Computed values

An O atom (bonded to 2 In, 1 Ga and 1 Zn; 2.98 Å from the defect) at an O vacancy holding one H (charge +1; as H on metal; the missing O was bonded to 2 Ga and 1 Zn; nearest metals Ga at 1.8 Å, Zn at 1.8 Å, Ga at 2.9 Å, Zn at 3.8 Å and Ga at 3.9 Å) in am-InGaZnO<sub>4</sub> was studied in r²SCAN (remark: such values missed their lab check; a learned potential made the glass), where its quadrupole coupling C_Q of ¹⁷O equals 3.32 MHz and its field-gradient asymmetry η equals 0.51.
W substituting for Ru at the Σ3 (111)[1-10] symmetric tilt grain boundary in RuAl with the CsCl structure (one solute atom per 0.62 nm²) was studied in RPBE (remark: not checked against measurements), where its segregation energy from a substitutional site in bulk RuAl (negative if bound) (most stable site) equals -0.79 eV.
the gas-phase dissociative ionization e⁻ + Mo(O)MeCl → MoMeCl + O⁺ + 2 e⁻ was studied in PBE0-D3(BJ)//ωB97X-D3(BJ) (remark: not checked against measurements), where its thermochemical threshold energy at 0 K equals 20.26 eV.
A Cl atom (in Cl2Si; bonded to Si, and to Co of the surface) of reacted SiHCl3 (split into Cl2Si (on Co), H (on Co) and Cl (on Co)) on adsorbate-free Co(0001) (coverage 1.19 per nm²) was studied in r2SCAN+rVV10 (remark: other products may be lower), where its bond length Cl-Si equals 2.17 Å, its bond length Cl-Co (to the surface) equals 2.54 Å and its height above the adsorbate-free surface's top heavy atom equals 2.6 Å.
Within r2SCAN+rVV10, one H2 molecule in Ga<sub>2</sub>O<sub>3</sub> in non-crystalline form (at one cell's lowest site, centred 2.31 Å from the nearest atom of the undisturbed glass, closest contact H to O 2.18 Å, at rest) (remark: a learned potential made the glass; for the intact gas, which may also react with the glass; a lower site may be missing) is found to have a harmonic wavenumber of the guest with the glass held still (highest mode) of 4350 cm-1, a harmonic wavenumber of the guest with the glass held still (2nd highest mode) of 670 cm-1, a harmonic wavenumber of the guest with the glass held still (3rd highest mode) of 560 cm-1, a harmonic wavenumber of the guest with the glass held still (4th highest mode) of 460 cm-1, a harmonic wavenumber of the guest with the glass held still (5th highest mode) of 360 cm-1 and a harmonic wavenumber of the guest with the glass held still (6th highest mode) of 250 cm-1.
Within LAK on r2SCAN geometries, an O atom (bonded to 1 In, 2 Ga and 1 Zn; 3.48 Å from the defect) at an O vacancy (charge 0; the missing O was bonded to 3 In; nearest metals In at 1.6 Å, In at 2.0 Å, In at 2.2 Å, Ga at 3.0 Å and Zn at 3.2 Å) in amorphous InGaZnO_x (In/Ga/Zn molar ratio 4/2/3) (remark: such values missed their lab check; a learned potential made the glass) is found to have a quadrupole coupling C_Q of ¹⁷O of -1.38 MHz.
the elementary step CH<sub>2</sub>NCCH* + * → CHCNCH* + H* on Ru(10-11) was studied in optB88-vdW//rev-vdW-DF2 (remark: the same calculation in rev-vdW-DF2 missed its lab check), where its activation barrier from the adsorbed reactant equals 0.77 eV and its energy of the transition state relative to the gas-phase reactant equals -3.60 eV.
Ir(CH<sub>2</sub>CHCH<sub>2</sub>)(CO)* decomposition to Ir(CO)* + CH<sub>2</sub>CHCH<sub>2</sub>* on an Si-terminated IrSi(011) slab with axes labelled so that b < a < c was studied in rev-vdW-DF2 (remark: this method missed its lab check), where its activation barrier from the adsorbed reactant equals 0.45 eV.
Within B3LYP-D4/C-PCM, the second transition state in the aqueous cleavage of the Si-C bond of Si(CH2SiH3)(OH)2-CH2SiH3 (a cluster model of SiC or SiCO) by HF2⁻ (3 further explicit waters, etchant at 1 mol/L, associative path; at this point: Si-C breaks and 3 H transfers) is found to have a Si-C distance (bond to the leaving group) of 2.791 Å and a magnitude of the imaginary frequency of 288 cm-1.
Within LDA on r2SCAN+rVV10 geometries, a slab model of the tetragonal HfO<sub>2</sub> (001) surface (P42/nmc, free-standing, 6 cation layers) (indexed on a 3.6 × 3.6 × 5.2 Å cell, with 1 × (O replaced by 2 F) on each face per 25 Å² cell) (remark: not checked against measurements; the film left that phase as it relaxed, and what it became depends on the search) is found to have an excess energy per surface area (mean of both faces, relative to the crystal and free HF and H2O at 0 K) of -0.128 J/m², an energy relative to the bulk monoclinic (P21/c) phase and free HF and H2O at 0 K of 80.7 meV per cation, an energy change from the bare film (per O replaced by 2 F, taking up HF and giving off H2O, negative if favorable) of -2.977 eV and a magnitude of the difference between its faces' vacuum levels of 0.00 eV.
Within GGA-PBEsol, copper as a solute on the (110) face of W in Im-3m (unreconstructed, with the step along [1-11], on the vicinal (5 4 -1) surface with terraces 11.6 Å wide, one Cu per 8.2 Å of step, relative to Cu in place of a top-layer W atom in the terrace's middle) (remark: not checked against measurements) is found to have a site energy (in place of a step-edge W atom) of -0.47 eV, a site energy (in place of a top-layer W atom at the step's foot) of 0.69 eV, a site energy (attached to the step as an adatom, with the extra W atom at the bulk's energy) of -0.66 eV and a site energy (as an adatom on the terrace, with the extra W atom at the bulk's energy) of -0.12 eV.
anatase-type TiO<sub>2</sub> ((100) film at 0% biaxial strain, space group I41/amd, the ideal anatase cell's axes) was studied in r2SCAN+rVV10 (remark: not checked against measurements), where its lattice constant a equals 3.775 Å, its lattice constant b equals 3.775 Å, its lattice constant c equals 9.528 Å and its volume per formula unit equals 33.94 Å³.